crystal, space group, functional, Debye temperature from elastic constants [K]
monoclinic Ba₄TeSI₂, No. 10, GGA-PBEsol, 170.7
rhombohedral LaNiZnAl, No. 160, GGA-PBEsol, 275.1
Sc2CuAl, P4/mmm, GGA-PBEsol, 430.5
triclinic LiSn₂Cl₅, No. 1, GGA-PBEsol, 157.6
tetragonal Sr₅CaGe₂O₂, No. 139, GGA-PBEsol, 346.5
Ba2AuO3, Immm, GGA-PBEsol, 277.1
NaLiSn2Br6, R3, HSE, 107.7
rhombohedral LaZrN₂, No. 166, GGA-PBEsol, 550.8